First-principles data

HSE gives Li2P2S6 (C2/m) a computed bandgap of 2.8 eV.